Calculated properties

Formula  Space group  Method  Theoretical band gap by G0W0, before the exciton [eV]
Cs2KBP2  R-3m  G0W0@r²SCAN, before the exciton  3.04
hexagonal Sc$_2$(SO$_3$)$_3$  P6$_3$/m  G0W0@r²SCAN, before the exciton  6.77
tetragonal ThTiO$_4$  I4$_1$/amd  G0W0@r²SCAN, before the exciton  6.13
rhombohedral NaInS$_2$  R-3m  G0W0@r²SCAN, before the exciton  3.29
monoclinic LiLa$_2$TaO$_6$  C2/m  G0W0@r²SCAN, before the exciton  6.00
rhombohedral Sc$_2$(SO$_4$)$_3$  R-3c  G0W0@r²SCAN, before the exciton  8.41
trigonal Lu$_2$InN$_3$  P-3m1  G0W0@r²SCAN, before the exciton  2.19
quartz-type BPO$_4$  -  G0W0@r²SCAN, before the exciton  11.07
cubic CaHfF$_6$  -  G0W0@r²SCAN, before the exciton  11.93
La2GaAlO6  R-3  G0W0@r²SCAN, before the exciton  6.81
barite-type CaSO$_4$  Pnma  G0W0@r²SCAN, before the exciton  9.90
orthorhombic Na$_2$CaH$_4$  Cmmm  G0W0@r²SCAN, before the exciton  3.80
tetragonal YOCl  P4/nmm  G0W0@r²SCAN, before the exciton  7.29
m-Li$_2$ZrO$_3$  -  G0W0@r²SCAN, before the exciton  6.31
MgAl2GeO6  R3  G0W0@r²SCAN, before the exciton  7.66
orthorhombic KH$_2$AsO$_4$  Fdd2  G0W0@r²SCAN, before the exciton  7.76